| formula | space group | system | method | remark | distance from the W atom to its nearest neighbour, P (charge 0) [Å] | displacement of the W atom from the lattice site (charge 0) [Å] |
|---|---|---|---|---|---|---|
| ordered Ga₀.₂₅Al₀.₇₅P | No. 215 | W_Ga center, chemically ordered alloy | r2SCAN meta-GGA | this charge state isn't settled | 2.38 | 0.01 |